Computed values

| Formula | Symmetry | System | Method | ΔE_sub [eV] |
|---|---|---|---|---|
| Hf2Ru6B | Fm-3m | Ga substituting for B, 1 in 4 | DFT-HSE06 | 3.11 |